First-principles data

When Cl in place of Si at the Σ = 5 (310) symmetric tilt grain boundary (tilt axis [001]) in fluorite CoSi2 (substitutional at the most open Si site, one solute per 0.89 nm²) is calculated with r2SCAN meta-GGA (remark: not checked against measurements), the energy of the segregated solute minus that of the solute on a substitutional site in bulk CoSi2 is -2.27 eV.